First-principles data

According to HSE06 hybrid DFT, GeNb2MoO10 [No. 81] has a computed minimum vertical gap between the valence and conduction bands of 3.61 eV.